Crystal & Case & Method & Remark & Result \\
\hline
wz-GaN:Sr,Si with 25% Sr and 25% Si as percentages of all cation sites & relaxed lattice parameters and positions (zero stress), one Ga$_{24}$Sr$_{12}$Si$_{12}$N$_{48}$ SQS, no configurational averaging & r2SCAN & not checked against measurements & unit-cell parameter a 3.351 angstrom; cell length c 5.278 angstrom \\
amorphous Ga2O3 & O atom (bonded to 3 Ga; 3.95 Å from the defect) at an O vacancy with one H 3.0 Å away (charge -1; as H on metal; the missing O was bonded to 3 Ga; the metals nearest to the vacant site are Ga at 1.0 Å, Ga at 1.8 Å, Ga at 2.5 Å, Ga at 3.0 Å and Ga at 3.2 Å) & HSE06 on r2SCAN geometries & such values missed their lab check; a learned potential made the glass; metals trap two of the electrons; includes a lasting rearrangement of the glass & ¹⁷O QCC (C_Q) 5.37 MHz \\
surface-fluorinated α-Al$_2$O$_3$(0001) having 15.3 bridge-bonded F/nm² and then taking up 5.8 HF/nm² & simulation cell with a 1.37 nm² cross-section parallel to the surface & r2SCAN+rVV10 & a rebuilt layer, which a real surface needn't reach & modification-induced vacuum level shift, measured against the potential deep inside the slab -0.92 eV \\
rutile SnO$_2$ & substitutional Cr on the Sn site, neutral charge state, spin moment 2 μ$_B$, defect density 1×10²⁰ cm⁻³, within the RTA at 300 K & r2SCAN + T-matrix and Boltzmann transport & this method missed its lab check; leaves out scattering by the defect's spin or reorientation & frequency up to which the spectral thermal conductivity integrates to 50% of κ$_{lat}$ 2.7 THz; phonon mean free path ℓ at which the normalised accumulated κ is 50% 81 nm \\
monolayer H-WTe2 on a polar monolayer of α-In2Se3 & 2×2 on √3×√3 cells, rotated by 30°, the polar layer strained to fit, the polar layer's dipole towards H-WTe2, which lies on its fourfold side & rev-vdW-DF2 & not checked against measurements; sensitive to the choice of valence shells & interlayer binding energy per unit area 15.23 meV/Å^2; interlayer spacing d (between the facing atomic planes) 3.570 angstrom \\
Zr transport along the coincidence interface of Ir(111) with SiO$_2$(0001) (α-quartz, O-terminated) & 13:4 heterointerface supercell, azimuthal angle 13.9°, misfit strain of -0.4% and -0.4% accommodated in SiO$_2$ & RPBE & the same calculation in r2SCAN missed its lab check; an idealized interface; metastable, as the host can rebuild around the defect; the defect probably lies lower away from the interface; may depend on the cell's width & zirconium interstitial or interstitialcy migration barrier in the [$\bar{1}$01] direction 1.42 eV; zirconium interstitial or interstitialcy migration barrier in the [1$\bar{2}$1] direction 1.42 eV \\
bilayer of GaSe-type GaInSe2 (Se-Ga-In-Se from the bottom) on SnSe2 midway between AbC AccA and AbC BaaB stacking & stacking sequence read from the bottom up, capital letters denote anions, lattice-matched by strain & optB86b-vdW & not checked against measurements; sensitive to the choice of valence shells & energy relative to AbC AccA stacking 19.55 meV per unit cell; interlayer spacing d (between the facing atomic planes) 3.207 angstrom \\
perovskite CaTiO3 with 4 Ba for Ca and 4 Hf for Ti in 8 formula units & one quasi-random cell, stress-free, space group P1, pseudocubic axes a ≤ b ≤ c & LDA & not checked against measurements & cell parameter a 3.932 angstrom; unit-cell dimension b 3.959 angstrom; unit-cell dimension c 4.010 angstrom; cell volume per formula unit 62.42 Å^3 \\
α-cristobalite SiO$_2$ (101) with silanol number α$_{OH}$ = 4.9 nm⁻² (single silanols) & surface O atom (bonded to H and Si, and to Al of the adsorbate; donating an H bond to O; level with the adsorbate-free surface's top heavy atom) beside intact adsorbed Al(iPr)3, adsorbed at an areal density of 0.61/nm² & r2SCAN on r2SCAN+rVV10 geometries & - & ground-state Bader charge of O -1.55 e; final-state Bader charge of O, including the core-hole charge -0.94 e \\
As vacancy decorated with 2 F near the interface of Al$_2$O$_3$ on an As-terminated GaAs(001) substrate & 0.7 Å inside the GaAs from interface 1, where its top As-terminated (001) surface meets Al$_2$O$_3$ & HSE06 & one site in one model & total spin magnetization in charge state 0 1 μ_B; Hirshfeld spin population of the most spin-polarized atom, As, charge state 0 0.64 μ_B \\
β-Si3N4(0001) with 6.0 NH2 and 6.0 NH per nm² & loss peak (mostly the antisymmetric N-H stretch of weakly hydrogen-bonded NH2 bonded to Si) in the infrared difference spectrum (after less before, reacting groups only, field normal to the surface, 20 cm-1 line width) of the step Ru(dmbd)(CO)3 → Ru(dmbd)(CO)2* + CO (dmbd = 2,3-dimethylbutadiene), 1.5 nm² cell & r2SCAN+rVV10 & not checked against measurements; the product may have lower forms & lost infrared intensity, normalised to one cell and quoted for a single line of matching height 18 km/mol \\
[Ru(C$_2$H$_6$NO)(C$_2$H$_7$NO)(H$_2$O)$_2$]²⁺(aq) & octahedral, doublet, ligand bound by 1 alcohol O, 1 alcohol OH and 2 amine N, protonated at coordinated alcohol O; ligand, in any protonation state: ethanolamine & B3LYP-D4/C-PCM with no outer waters & - & length of the Ru–O bond to the ligand's alcohol group 1.917 angstrom; shortest Ru–N(amine) bond length 2.074 angstrom; longest Ru–amine N bond length 2.082 angstrom; Ru–OH (ligand alcohol) bond distance 2.154 angstrom; ruthenium–water bond length 2.133 angstrom \\
planar-constrained layered-hexagonal Zn$_{0.67}$Mg$_{0.33}$O:S (S on 8.33% of anion sites) & relaxed lattice parameters and positions (zero stress), one Zn$_{32}$Mg$_{16}$O$_{44}$S$_4$ SQS, no configurational averaging & PBEsol & not checked against measurements & unit-cell parameter a 3.477 angstrom; cell length c 4.518 angstrom \\
isolated Re atom on substrate-free 1H-WS$_2$ single layer with two side-by-side through-thickness S divacancies & - & r2SCAN+rVV10 & not checked against measurements; a trap on the path costs more to leave; leaving the opening costs more & ΔE‡ for passage through the sheet, relative to the landing site 1.55 eV \\
Gd,Si-codoped polar orthorhombic (Pca2_1) HfO$_2$ with Gd on 12.5% and Si on 6.25% of the cation sites and compensating vacancies on 3.12% of the O sites & 0 GPa, one Hf$_{26}$Gd$_4$Si$_2$O$_{62}$ quasirandom supercell, spatially uniform +P to −P switching, cross-plane oxygen motion through Pbcm & r2SCAN+rVV10 & this method missed its lab check; the polar phase is strongly distorted; real films switch at far lower fields & intrinsic switching field from the maximum slope of the energy path, forward 22.4 MV/cm; intrinsic coercive field from the maximum slope of the switching path, backward 29.4 MV/cm \\
clean aluminum (111) surface & ordered monolayer of the alkyne C20H38 (R-C≡CH → RCC* + ½ H2, R = octadecyl), 4.15 molecules/nm², 2 per cell & rev-vdW-DF2 & this kind of calculation missed its lab check; such tilts were far too large & average inclination of the tails to the substrate normal 43 degrees \\
reaction Rh(CH$_2$CHCH$_2$)(CO)$_2$* → Rh(CO)$_2$* + CH$_2$CHCH$_2$* on Al/Rh-terminated RhAl(110) precovered with 2.0 CH$_3$CH(CH$_2$)CH$_3$ per nm² & 1.01 nm² of surface per periodic cell & r2SCAN+rVV10//rev-vdW-DF2 & the same calculation in rev-vdW-DF2 missed its lab check on clean surfaces' barriers; the layer rearranges into a higher form than its reference, and a lower one may exist & E$_a$ from the adsorbed reactant 0.68 eV; E$_{TS}$ − E(gas-phase reactant) -2.85 eV; E$_{TS}$(covered) − E$_{TS}$(clean), both relative to the gas phase -0.03 eV \\
hydrogen interstitial (H_i) in a-In-Sn-Zn-O with In:Sn:Zn = 4:1:1 & mean value over the sites & HSE06 (relaxed in HSE06) & a learned potential made the glass; not checked against measurements; some of its traps are shallow in r2SCAN, and may ionise in a larger cell & energy difference at charge -1 (hydroxyl next to two trapped electrons minus hydride) -0.56 eV \\
pristine MgO (100) facet & surface Mg atom (bonded to 5 O, and to F of the adsorbate; 0.3 Å above the adsorbate-free surface's top heavy atom) beside reacted XeF2 (split into Xe (with no bond to the surface) and 2 × F (on Mg)), adsorbed at an areal density of 0.71/nm² & r2SCAN+rVV10 & other products may be lower & min. Mg-O bond distance 2.09 angstrom; max. Mg-O bond distance 2.39 angstrom; Mg(surface)-F(adsorbate) bond distance 2.05 angstrom \\
zinc-blende AlP & substitutional Er on the Al site & HSE06 & this charge state isn't settled & nearest-neighbour Er–P distance, charge state +1 2.63 angstrom; displacement of Er from the lattice site in charge state +1 0.51 angstrom; nearest-neighbour Er–P distance, charge state 0 2.60 angstrom; displacement of Er from the lattice site in charge state 0 0.14 angstrom \\
amorphous InZnO_x (In/Zn = 1/5) & O atom (bonded to 4 Zn; 3.34 Å from the defect) at an O vacancy (charge 0; the missing O was bonded to 2 In and 2 Zn; nearest metals In at 1.7 Å, Zn at 1.9 Å, Zn at 2.1 Å, In at 2.9 Å and Zn at 3.2 Å) & r2SCAN & not checked against measurements; a learned potential made the glass; it may ionize in a larger cell; with the core hole its sign may differ & O 1s XPS binding energy shift (initial-state approximation) referenced to the mean of all O sites in the defect-free film 0.09 eV; initial-state O 1s core-level binding energy shift relative to the same atom in the defect-free structure -0.01 eV \\
GaN & substitutional S on the N site neighboring a N interstitial, global-minimum configuration found for each charge state & HSE06 & the pair may not be bound; not checked against measurements & change in defect formation energy at -1.5% volumetric strain under hydrostatic deformation, charge state +1, Fermi level at the VBM 391 meV; change in defect formation energy at +1.5% volumetric strain under hydrostatic deformation, charge state +1, Fermi level at the VBM -379 meV; formation enthalpy change of the defect in charge state +1 with -2% equibiaxial strain in the (001) plane, Fermi energy at the valence-band edge 838 meV; formation enthalpy change of the defect in charge state +1 with +2% equibiaxial strain in the (001) plane, Fermi energy at the valence-band edge -720 meV; E$_{form}$(ε = -1%) − E$_{form}$(ε = 0), uniaxial σ ∥ [100], q = +1, E$_F$ = E$_V$, lowest-energy orientation 102 meV; E$_{form}$(ε = +1%) − E$_{form}$(ε = 0), uniaxial σ ∥ [100], q = +1, E$_F$ = E$_V$, lowest-energy orientation -186 meV \\
amorphous In-Ga-Zn oxide (In:Ga:Zn = 5:1:3) & O atom (bonded to 3 In; to 3 In and 1 Zn without the defect; 1.77 Å from the defect) at an O vacancy (charge +2; the missing O was bonded to 3 In and 1 Zn; nearest metals Zn at 2.1 Å, In at 2.5 Å, In at 2.6 Å, In at 2.8 Å and Zn at 3.1 Å) & r2SCAN & not checked against measurements; a learned potential made the glass; includes a lasting rearrangement of the glass; without the cell's charged background, about 0.2 eV higher per unit of positive charge; with the core hole its sign may differ & O 1s XPS binding energy shift (initial-state approximation) referenced to the mean of all O sites in the defect-free film 0.35 eV; initial-state O 1s core-level binding energy shift relative to the same atom in the defect-free structure 0.23 eV \\
otherwise chlorine-covered germanium (001)-(2×1) surface & reaction C2H4(g) → C2H4* (addition to dangling bonds; one C atom bonds to each site) at the two atoms of one dimer (bare Ge and bare Ge), cell cross-section 2.56 nm² parallel to the surface & transition-state theory on r2SCAN+rVV10 & this method missed its lab check on barriers & log10(k/s⁻¹) from the adsorbed state at 300 °C 9.8; log10(k/s⁻¹) from the adsorbed state at 400 °C 10.2; log10(k/s⁻¹) from the adsorbed state at 500 °C 10.5 \\